Simulation summary

NiAgIr2 (space group P4/mmm)
functional: PBEsol
remark: without LO-TO splitting
top optical phonon: 239 cm⁻¹

AlB2N2P (space group I-4m2), -2.4% uniaxial strain along [100]
functional: PBEsol
remark: without LO-TO splitting
top optical phonon: 953 cm⁻¹